## amorphous SiO2 slab bearing 4.1 surface Si-CH3 groups per nm², reaction MoCl5 → MoCl4* + Cl* (opening one of the surface's Si-O bonds), 1.45 nm² cell, gas at 10 Pa
transition-state theory on rev-vdW-DF2//r²SCAN+rVV10 results
remark: this method missed its lab check on sticking probabilities; may include the release of crowding strain; one patch of a glass that a learned potential made; the product can fall back, so it assumes a further step that takes 1 s; the slab may have a lower form; with estimated vibrations
log10 of net reaction events per site per second at 150 °C, disregarding competing reactions: -28.1
log10 of net reaction events per site per second at 250 °C, disregarding competing reactions: -25.2
log10 of net reaction events per site per second at 350 °C, disregarding competing reactions: -23.1
log10 of net reaction events per site per second at 450 °C, disregarding competing reactions: -21.6

## reaction GeHF3⁺(g) → GeF3⁺(g) + H(g)
ωB97M-V//ωB97X-D3(BJ) results
remark: not checked against measurements
energy of dissociation at 0 K: 0.45 eV

## β-Si3N4, Al-vacancy pair (Al(Si)–V(N)), charge +1, spin 1/2, on the N site with 3 Si at a mean 1.73 Å, about Cs symmetry, nucleus: N with 3 Si at 1.69 to 1.76 Å, 1.69 Å from the atom with the most spin
r²SCAN on HSE06 geometries results
remark: this charge is never the stable one; in a test radical the isotropic part was over 25% off the all-electron value
¹⁴N isotropic hyperfine coupling constant: 18.9 MHz
dipolar hyperfine coupling T of ¹⁴N (A∥ = A_iso + 2T): 3.33 MHz

## bare Cu(111) substrate, ordered monolayer of the carboxylic acid C12H25NO2 (R-COOH → RCOO* + ½ H2, R = 11-aminoundecyl), 5.21 molecules per nm², 2 per cell
rev-vdW-DF2 results
remark: this kind of calculation missed its lab check; such tilts were far too large
average tail tilt angle from the surface normal: 29.5 degrees

## Cl atom elimination from BiCl2 upon gas-phase electron capture to leave the BiCl⁻ anion
r²SCAN-D4//ωB97X-D3(BJ) results
remark: not checked against measurements
reaction threshold energy from thermochemistry at 0 K: 1.21 eV

## gas-phase dissociation GaCl2(SMe)⁺ → GaCl2⁺ + SMe
ωB97M-V//ωB97X-D3(BJ) results
remark: not checked against measurements
energy of dissociation at 0 K: 1.98 eV

## wurtzite Ga0.75Sc0.25N with 2.08% La on the cation sublattice, stress-free, one quasi-random Ga35Sc12LaN48 cell, single domain
r²SCAN+rVV10 results
remark: not checked against measurements
piezoelectric constant e33: 1.57 C/m2
piezoelectric constant e31: -0.52 C/m2
piezoelectric constant e15: -0.32 C/m2
e31,f: -1.24 C/m2

## the gas-phase oxidative addition IrH(CO)3 + H2 → IrH3(CO)3
ωB97M-V//ωB97X-D3(BJ) results
remark: this method missed its lab check on activation energies
enthalpy barrier at 298 K with respect to the free reactants on the singlet potential energy surface: 2.1 kJ/mol

## *CH2CH2OH → *CH2CHOH + *H over Rh(111)
RPBE//rev-vdW-DF2 results
remark: not checked against measurements
ΔE of reaction with adsorbates at infinite separation: -0.11 eV

## an isolated pair of neutral Cl and Bi atoms, lowest electronic state found, spin-unrestricted
scalar-relativistic r²SCAN results
net number of unpaired spins at a separation of 0.3 Å: 0.00
net number of unpaired spins at a separation of 0.35 Å: 0.00
net number of unpaired spins at a separation of 0.4 Å: 0.00
net number of unpaired spins at a separation of 0.45 Å: 0.00
net number of unpaired spins at a separation of 0.5 Å: 4
net number of unpaired spins at a separation of 0.7 Å: 2

## unsupported (110) nanosheet comprising 7 cationic layers of c-ZrO2 (Fm-3m), bare, held to its symmetry
one-shot HSE06 on r²SCAN+rVV10 orbitals and geometries results
remark: not checked against measurements; keeps its phase only while its symmetry is held
surface energy per unit area (mean of both faces): 1.46 J m-2
E − E(bulk monoclinic P21/c): 647.9 meV per cation

## cubic Ir (space group No. 225), S–vacancy complex, vacancies in equilibrium, under 1 bar each of H2S and H2, if no compound forms
DFT-r2SCAN results
remark: not checked against measurements
log₁₀ c_eq (dissolved S atoms per host atom, T = 100 °C): -37.6
log₁₀ c_eq (dissolved S atoms per host atom, T = 400 °C): -21.5
log₁₀ c_eq (dissolved S atoms per host atom, T = 800 °C): -13.9

## the product complex of the gas-phase ligand exchange Pt(CH3)3Cp + AlH3 → PtH(CH3)2Cp + AlH2(CH3), singlet
r²SCAN-D4//ωB97X-D3(BJ) results
remark: not checked against measurements
ΔH_298 with respect to the isolated reactants: -111.4 kJ/mol

## the gas-phase dissociative electron attachment e⁻ + MnO2F → MnO2⁻ + F
B2GP-PLYP-D3(BJ)//ωB97X-D3(BJ) results
remark: not checked against measurements; a ground state's spin is unsure; spin-contaminated
reaction threshold energy from thermochemistry at 0 K: 2.32 eV

## bare amorphous Al2O3, Cl atom (in Cl2Si; bonded to Si; one of 2 alike) of reacted SiCl4 (split into Cl2Si (on O) and 2 × Cl (on Al)), coverage 0.90 per nm²
r²SCAN+rVV10 results
remark: one small patch, and a learned potential made the glass; other products may be lower
r(Cl-Si): 2.01 Å
height relative to the topmost heavy atom of the surface before adsorption: 2.4 Å

## third transition state in the aqueous cleavage of the Si-N bond of Si(OSiH3)2(OH)-NHSiH3 (a cluster model of silicon oxynitride) by water, 3 further explicit waters, in pure water, associative path; at this point: H transfer
B3LYP-D4/C-PCM results
Si(central)–N(leaving) bond length: 1.806 Å
absolute value of the imaginary frequency: 633 cm-1

## cubic RuAl (space group No. 221), 1/2[1-11](110) slip, under 3% compressive strain along the plane's normal, counting the work against that constant stress
LDA on r²SCAN geometries results
remark: not checked against measurements
unstable stacking fault energy γ_usf with relaxation only normal to the slip plane: 1373 mJ/m²
GSFE at full slip (normal relaxation only): 953 mJ/m²

## fcc Cu(111) / bcc Mo(110) junction, listed from the bottom up, matched at 11:9 surface cells, strained by up to 1%, each crystal's close-packed rows turned from the last one's by 5°
r²SCAN + Landauer transport results
remark: this method missed its lab check; an idealized interface
AR: 1.41 fΩ m²
mean electron reflection probability for incidence from the lower Cu: 60.6 %
mean electron reflectance for downward incidence from the upper Mo: 63.1 %
Landauer conductance divided by cross-sectional area: 0.4374 ×10¹⁵ S/m²

## otherwise hydrogen-covered silicon (110) surface, reaction P(SiH3)3(g) → P(SiH3)2* + SiH3* (dissociative adsorption) at two bonded surface atoms (bare Si and bare Si), 1.25 nm² cell
HSE06-D3(BJ)//r²SCAN+rVV10 with a ωB97M-V cluster correction results
remark: not checked against measurements
reactant adsorption energy (negative if bound): -1.33 eV
energy change on going from the separated reactants to the product: -2.33 eV

## ZrN (space group Fm-3m), Ag on N's site, rich limits set by the pure elements or spontaneous vacancies, ignoring other compounds
DFT-r2SCAN results
remark: not checked against measurements
dissolution energy of Ag from bulk Ag (Zr-rich): 4.89 eV
dissolution energy of Ag from bulk Ag (N-rich): 7.10 eV

## Bi_S defect in a free-standing 2H-MoS2 monolayer
rev-vdW-DF2 results
remark: not checked against measurements
formation energy of the neutral defect relative to solid Bi and α-S: 2.51 eV

## an isolated pair of neutral Kr and Sr atoms, lowest electronic state found, relative to the separate atoms
scalar-relativistic CCSD(T) results
remark: not checked against measurements; less sure, as one determinant describes the pair poorly
V(r = 1.1 Å): 139.0 eV
V(r = 1.2 Å): 98.65 eV

## melt-quenched amorphous InGaZnO4 (quench rate 270 K/ps), O atom (bonded to 2 In and 1 Zn; to 2 In and 2 Zn without the defect; 2.32 Å from the defect) at an O vacancy holding one H (charge -1; as H on metal; the missing O was bonded to 2 In and 1 Ga; nearest metals Zn at 1.7 Å, In at 2.0 Å, In at 2.5 Å, Zn at 3.0 Å and Ga at 3.5 Å)
LAK on r²SCAN geometries results
remark: such values missed their lab check; a learned potential made the glass; it may ionize in a larger cell; metals trap two of the electrons, and in HSE06 such forms are almost never as stable as charge +1
¹⁷O quadrupolar coupling constant C_Q: 5.88 MHz

## cubic Ta (space group No. 229), interstitial H
RPBE + defect scattering theory results
specific residual resistivity (dilute limit): 0.680 μΩ cm per at.%